A sheet of MoTe<sub>2</sub> (two monolayers in the same orientation, tellurium above tellurium) was studied in DFT (LDA), where its interlayer binding energy of the bilayer equals 0.104 J/m^2.
cubic ordered Si<sub>0.5</sub>Ge<sub>0.5</sub>O<sub>2</sub> (space group #216) (m/n superlattice, m = 1, n = 1) was studied in DFT (LDA), where its calculated energy band gap equals 4.39 eV.